At the DFT (LDA) level, SnCuO₂ (space group P4mm, no. 99) shows a mean Fermi velocity of 3.522 10⁵ m/s.
At the DFT (PBEsol) level, Ga₃InP₂Sb₂ (space group Cm, no. 8) shows a bulk modulus of 61 GPa.
In the lab, SnO (P4/nmm) shows a formation enthalpy of -280.7 kJ/mol, or -1.455 eV/atom (298 K). At the PBE+D3(BJ) level, α-tin monoxide shows an energy of formation of -1.37 eV/atom.
According to DFT (LDA), a (001)-oriented Al₁₂Mo surface (space group Im3̄, no. 204) (film thickness 11.4 Å) (remark: doubtful: it includes the strain energy of another functional's geometry) has a surface energy of 1.43 J/m2.
According to DFT (LDA), a (112̄0)-oriented W₂NbCN₂ surface (space group P6̄m2, no. 187) (film thickness 8.7 Å) has a work function of 4.77 eV.
At the PBEsol+D3(BJ) level, a neutral Zn-on-As antisite (4-fold site) in Zn₄RbAs₃ (space group P4/mmm, no. 123) (vs. pure elements, 32 atoms/cell) (remark: doubtful: it includes the strain energy of another functional's geometry) shows a defect formation energy of 2.63 eV.
At the hybrid DFT (HSE06) level, an atomically thin sheet of PtPdTe₄O₁₀ (space group P1̄, no. 2) (2-layer) shows a calculated smallest direct gap of 1.983 eV.
Measurements on TlGaSe2 (C2/c) find a band gap of 1.93 eV (indirect). According to DFT (LDA), TlGaSe2 (space group I4/mcm) (remark: doubtful: the gap is so narrow that the bands may be crossed or inverted) has a calculated band gap of 0.08 eV.